DFT results

Calculations on tetragonal KLaCd<sub>2</sub>O<sub>4</sub> in P4/mmm (+0.5% uniaxial strain along [100]) with PBE+D3 yield a density of states within about 0.2 eV of the Fermi level of 0.088 states/eV per atom.
Calculations on rhombohedral Pb<sub>2</sub>SnTiO<sub>6</sub> in R3m with SevenNet-l3i5 (machine-learned potential) yield a volume of 13.5 Å³ per atom.
With DFT-PBE, we obtain for orthorhombic ZrTiSi<sub>4</sub> in Pmmn a density of states within about 0.4 eV of the Fermi level of 0.274 states/eV per atom.
Experiment gives unstrained CaSO4 (anhydrite, Cmcm) a static permittivity of 6.5 (at 1 MHz). Calculations on anhydrite (calcium sulfate) (+1% biaxial strain in the (100) plane) with DFT-PBEsol yield a static dielectric constant of 7.4.
Calculations on beta-silicon nitride in P6<sub>3</sub>/m (started as P63/m) with PET-OMat-S (machine-learned potential) yield an energy relative to the I-43d structure of -95.34 meV/atom.
Calculations on GdYO2 in R3m (+2% biaxial strain in the (0001) plane) with DFT-PBE yield a strain normal to the (0001) plane of -1.362 %.
Calculations on rhombohedral NaLiTaNbO<sub>6</sub> in R3 with DFT-PBEsol yield a calculated band gap of 3.17 eV.
Calculations on monoclinic Ga<sub>4</sub>AlP<sub>5</sub> in Cm with HSE06@PBE yield a calculated smallest direct gap of 2.668 eV.